Computed values

(100) UPbRb₂O₆ surface (Fm3̄m) | r²SCAN | E_surf 0.68 J/m²
ZnBeSe2 (I-42d), (110) surface | r2SCAN+rVV10 | E_surf 0.62 J/m²
K5InSe4 (Pbca), (111) surface | r2SCAN+rVV10 | E_surf 0.30 J/m²
(201) Rh₂ZrHfSb₂ surface (P4̄m2) | r²SCAN (remark: may be polar) | E_surf 1.92 J/m²